## non-crystalline InGaZnO4, Ga atom (bonded to 4 O; 2.15 Å from the defect) at an O vacancy (charge +2; the missing O was bonded to 1 Ga and 2 Zn; nearest metals Zn at 1.9 Å, Ga at 2.1 Å, Zn at 2.6 Å, Zn at 2.8 Å and Zn at 3.3 Å)
DFT (r2SCAN) results
remark: not checked against measurements; a learned potential made the glass; without the cell's charged background, about 0.2 eV higher per unit of positive charge; with the core hole its sign may differ
initial-state Ga 1s core-level binding energy shift relative to the Ga average in the defect-free film: 0.52 eV
initial-state ΔBE(Ga 1s) vs. the same atom without the defect: 0.66 eV